Computed values

Sc3ZrCo4 [#123]; r²SCAN; bulk modulus: 111 GPa
ZrPd2Zn [#59]; r²SCAN; bulk modulus: 158 GPa
RhPdSn [Pnma]; r²SCAN; bulk modulus: 169 GPa
Pb4ZrTi3O12 [I4mm]; r²SCAN; bulk modulus: 81 GPa
YTiTaIr2 [#119]; r²SCAN; bulk modulus: 171 GPa
Zr8Mn [I4/mmm]; r²SCAN; bulk modulus: 87 GPa
Tm2(C2O4)3·6H2O [P-1]; r2SCAN+rVV10; bulk modulus: 40 GPa
MnPt6Au [#123]; r²SCAN; bulk modulus: 231 GPa
HfTaSi2As2 [P4mm]; r²SCAN; bulk modulus: 150 GPa
CaCo2Mn4O12 [#1]; r2SCAN+U+rVV10; bulk modulus: 93 GPa
CuAuGa [Ama2]; r²SCAN; bulk modulus: 126 GPa
FeIrO5 [#2]; r2SCAN+U; bulk modulus: 94 GPa
Y2Sc3Rh2 [#12]; r²SCAN; bulk modulus: 69 GPa
Ag2Ga [#189]; r²SCAN; bulk modulus: 97 GPa
Ta2CrB2 [#127]; r²SCAN; bulk modulus: 296 GPa
Y3Mg3PtCuGa [#174]; r²SCAN; bulk modulus: 70 GPa
C5H16Cl2O9P2Zn [#2]; r2SCAN+rVV10; bulk modulus: 16 GPa
Li2PdH2 [#139]; r²SCAN; bulk modulus: 48 GPa
BiGaV2O8 [P-3m1]; r²SCAN; bulk modulus: 115 GPa
LaTiSb2 [P4/nmm]; r2SCAN+rVV10; bulk modulus: 73 GPa
Pd3Cu4Au [#123]; r²SCAN; bulk modulus: 170 GPa
Ni(SO4)2 [#146]; r2SCAN+U; bulk modulus: 22 GPa
La2IrPd3Ge4 [#99]; r²SCAN; bulk modulus: 127 GPa
BaPd2GaAl [#129]; r²SCAN; bulk modulus: 57 GPa